When an N atom (in C9H17N2Zr; bonded to 2 C and Zr, and to Al of the surface; one of 2 alike) of reacted ZrCp(NMe2)3 (split into C9H17N2Zr (on Al and N) and C2H6N (on Al)) on clean (10-10) surface of AlN (surface coverage 0.59 nm⁻²) is calculated with r2SCAN on r2SCAN+rVV10 geometries (remark: other products may be lower), the ground-state Bader charge of N is -1.43 e, the Bader charge of N with the core hole (hole charge included) is -1.28 e and the number of electrons gained by the adsorbate on core-hole formation from Bader analysis, which overestimates the charge transfer is 0.23.
When an N atom (bonded to 2 C and Al; accepting an H bond from O) of intact adsorbed Al(NMe2)3 on amorphous HfO2 with a surface OH density of 6.7 nm⁻² (surface coverage 0.84 nm⁻²) is calculated with r2SCAN on r2SCAN+rVV10 geometries (remark: one small patch, and a learned potential made the glass; at best metastable, as a reacted form is lower), the ground-state Bader charge of N is -1.47 e, the Bader charge of N with the core hole (hole charge included) is -1.29 e and the number of electrons gained by the adsorbate on core-hole formation from Bader analysis, which overestimates the charge transfer is 0.17.
When the B_{N}-C_{N} complex in hexagonal BN (at the measured lattice, charge -1, atom: N with 3 B at 1.40 to 1.45 Å, 2.6 Å from the defect) is calculated with DFT (r2SCAN), the ground-state Bader charge of N is -2.23 e and the Bader charge difference Δq of N (defective minus pristine crystal) is -0.01 e.